formula	symmetry	system	functional	result
CoTi	Pm-3m	biaxially strained by -2% in the (110) plane	GGA-PBEsol	average DOS within approximately ±0.2 eV of the Fermi level 1.158 states/eV per atom; mean magnitude of the group velocity on the Fermi surface 3.262 10⁵ m/s; spin polarization P close to the Fermi level 7.18 %; largest local spin magnetic moment μ_spin 0.668 μ_B; E_strained − E_unstrained 8.759 meV per atom; avg. in-plane stress (+ = tension) -5.296 GPa
LuSe	P6_3/mmc	-	r²SCAN	average DOS within approximately ±0.2 eV of the Fermi level 0.287 states/eV per atom
ordered InZrSe1.5S1.5	Pm	-	rev-vdW-DF2	average DOS within approximately ±0.2 eV of the Fermi level 0.549 states/eV per atom
Al5Cu2Ni2Pt	P4mm	-	DFT-LDA	average DOS within approximately ±0.2 eV of the Fermi level 0.313 states/eV per atom
CuMo2Al3	P4/mmm	-	r2SCAN+SOC	average DOS within approximately ±0.2 eV of the Fermi level 0.491 states/eV per atom
CoMn5	P-62m	-	WC	average DOS within approximately ±0.2 eV of the Fermi level 1.229 states/eV per atom
rutile-type RuO2	-	+6.75% shear deformation between [100] and [001]	PBEsol+SOC	average DOS within approximately ±0.2 eV of the Fermi level 0.600 states/eV per atom
Zn4Fe3Ru	P4/mmm	in the RuFe3Al4 lattice	vdW-DF2	average DOS within approximately ±0.2 eV of the Fermi level 0.988 states/eV per atom; spin polarization P close to the Fermi level -56.65 %; largest local spin magnetic moment μ_spin 2.177 μ_B
Y4SeS4	C2/m	-	GGA-PBEsol	average DOS within approximately ±0.2 eV of the Fermi level 0.373 states/eV per atom
NbSnSe4	C2/m	-	rev-vdW-DF2	average DOS within approximately ±0.2 eV of the Fermi level 0.483 states/eV per atom
rock-salt CrC	-	biaxially strained by -1% in the (001) plane	GGA-PBEsol	average DOS within approximately ±0.2 eV of the Fermi level 1.070 states/eV per atom; mean magnitude of the group velocity on the Fermi surface 2.886 10⁵ m/s; E_strained − E_unstrained 3.713 meV per atom; avg. in-plane stress (+ = tension) -7.546 GPa
Ga4V5	I4/mmm	biaxially strained by +2.25% in the (001) plane	r²SCAN	average DOS within approximately ±0.2 eV of the Fermi level 0.492 states/eV per atom; avg. in-plane stress (+ = tension) 3.737 GPa